First-principles data

Calculations on the initial uptake of RuO4 after the inhibitor acetic acid (100 Pa; a full layer wherever it stays) on bare Ru(0001) versus methylated amorphous SiO2 (SiOCH model) with 2.8 Si-CH3 per nm² and 1.4 OH per nm² (precursor partial pressure 10 Pa) with transition-state theory on rev-vdW-DF2//r2SCAN+rVV10 (no better than guessing on published processes) (remark: this method missed its lab check on sticking probabilities; first steps on ideal surfaces, not a film's selectivity; one patch of a glass that a learned potential made; the limits are for a further step that takes 1 s or no time; the slab may have a lower form; this approach missed its lab check on selectivity; uptake on Ru(0001) is rough; uptake on SiOCH may be too low) yield a lower estimate of log10 of the relative uptake rate, Ru(0001) vs. SiOCH, at T = 250 °C of 2.3, a lower estimate of log10 of the relative uptake rate, Ru(0001) vs. SiOCH, at T = 350 °C of -0.9, an upper limit of log10(R_Ru(0001)/R_SiOCH) for uptake at 250 °C of 4.3 and an upper limit of log10(R_Ru(0001)/R_SiOCH) for uptake at 350 °C of 5.6.
With ωB97M-V//ωB97X-D3(BJ), we obtain for gaseous AsHPh⁺ (cation of: hydrido(phenyl)arsenic) a GS spin multiplicity of 1.
Calculations on the removal of one surface atom as H2O(g) on HCl-adsorbed a-HfO2 (10.0 HCl/nm², initially bare surface) (1.20 nm² surface cell) with rev-vdW-DF2//r2SCAN+rVV10 (remark: not checked against measurements; a rebuilt layer, which a real surface needn't reach; an upper bound; one patch of a glass that a learned potential made) yield a removal energy at the easiest site found, with any ligands taken from the surface of 0.85 eV.
With r2SCAN, we obtain for a complex of gallium incorporated on the aluminum sublattice and the oxygen self-interstitial in alpha-Al2O3 [R-3c, no. 167] (charge state 0, C1 symmetry) an O-O bond distance at the defect site of 1.456 Å and a net spin magnetic moment of 0 Bohr magnetons.
Calculations on dissociation of adsorbed Ni(CH2CHCH2) into Ni* and CH2CHCH2* on Ni/Si-terminated NiSi(111) with r2SCAN+rVV10//rev-vdW-DF2 (remark: the same calculation in rev-vdW-DF2 missed its lab check; the saddle has no imaginary mode on a rigid slab) yield a forward barrier E_a,fwd, referenced to the adsorbed reactant of 0.92 eV.
Calculations on the gas-phase reaction Ta((CH3)3CN)(N(CH3)2)3 → Ta(N(CH3)2)3 + (CH3)3CN with optB88-vdW//PBE0-D3(BJ) (remark: not checked against measurements; a species has a lower, rearranged form) yield a 298 K enthalpy of reaction of 586.4 kJ mol⁻¹.
With PBEsol, we obtain for interstitial Ti in C [Fd-3m] (neutral) (remark: from a small supercell, whose images affect the defect strongly) a Ti–C distance (8th to 10th nearest C atoms) of 2.04 Å and a k_stretch(Ti–C) for the 8th–10th nearest C of 15.4 eV/Å².
Calculations on erbium incorporated on the carbon sublattice in 4H-SiC (4H polytype, C k site, charge state +3, off-site Er resembling an interstitial-vacancy pair, free-carrier scattering neglected, directionally averaged) with PBEsol (partly with r2SCAN force constants) + T-matrix and Boltzmann transport (remark: the same calculation in r2SCAN missed its lab check on dopants that give free carriers; the defect's scattering is probably a little low; from a small supercell, whose images affect the defect strongly; sensitive to a small gap between the defect's levels) yield a phononic thermal conductivity at 300 K with 1 × 10¹⁷ defects per cubic centimeter of 418 W/m-K, a lattice thermal conductivity at 300 K for a defect concentration of 1 × 10¹⁸ cm⁻³ of 374 W/m-K, a κ_L at 300 K with 1 × 10¹⁹ defects/cm³ of 235 W/m-K and a κ_ph (T = 300 K, N_def = 1 × 10²⁰ cm⁻³) of 84.3 W/m-K.